Computed values

## Q³ α-cristobalite SiO<sub>2</sub>(101) surface (4.9 SiOH nm⁻²), band of the O-H stretch of hydrogen-bonded OH bonded to Si (the lower in wavenumber of 2 such; one mode per cell) at the reacting site after the step O-H* + Mo(NtBu)2(NMe2)2 → O-Mo(NtBu)2(NMe2)* + HNMe2, A<sub>cell</sub> = 1.6 nm²
rev-vdW-DF2 results
remark: the product may have lower forms
⟨d⟩ of the stretching bonds: 1.009 angstrom

## Si(110) slab with H atoms on the remaining surface sites, band of the Si-H stretch of SiH bonded to three Si (2 modes per cell) at the reacting site before the step SiH2Cl2(g) → SiH2Cl* + Cl* (at two bonded surface atoms (bare Si and bare Si)), A<sub>cell</sub> = 1.3 nm²
rev-vdW-DF2 results
⟨d⟩ of the stretching bonds: 1.507 angstrom